Simulation summary

When an O atom (bonded to 2 In and 2 Zn; 3.82 Å from the defect) at interstitial H (charge -1; as H on metal; nearest metals Zn at 1.5 Å, Ga at 2.5 Å, Ga at 2.7 Å, In at 2.9 Å and Ga at 3.0 Å) in amorphous phase of InGaZnO4 (3 K/ps quench) is calculated with r2SCAN (remark: not checked against measurements; a learned potential made the glass; usually not the lowest form at this charge; includes a lasting rearrangement of the glass; without the cell's charged background, about 0.2 eV higher per unit of positive charge; with the core hole its sign may differ), the initial-state chemical shift of the O 1s binding energy from its mean in the defect-free film is 0.02 eV and the change in the atom's initial-state O 1s binding energy on introducing the defect is 0.21 eV.